DFT results

1. K2Bi8Se13 in C2/m, No. 12, neutral selenium vacancy (VSe), Se-rich: DFT (r2SCAN) ΔEf 1.6 eV
2. HfTa5N6 in P-62m, No. 189, neutral nitrogen vacancy (VN), N-rich: DFT (r2SCAN) ΔEf 3.2 eV
3. Zn2Al2S5 in P2_1, No. 4, neutral zinc vacancy (VZn), Zn-rich: DFT (r2SCAN) ΔEf 4.4 eV
4. Hf3TiO8 in P-1, neutral Ti vacancy, Ti-rich: DFT (r2SCAN) ΔEf 13.6 eV
5. Al2Hf5N3 in R-3m, neutral Al vacancy, Al-rich: DFT (r2SCAN) ΔEf 3.6 eV
6. LaN2 in C2/c, No. 15, neutral nitrogen vacancy (VN), N-rich: DFT (r2SCAN) ΔEf 0.1 eV
7. Ni4TiGeO8 in F-43m, neutral O vacancy, O-rich: r2SCAN+U ΔEf 4.5 eV
8. AgZnInTe3 in I-42d, No. 122, neutral tellurium vacancy (VTe), Te-rich: r2SCAN+rVV10 ΔEf 1.9 eV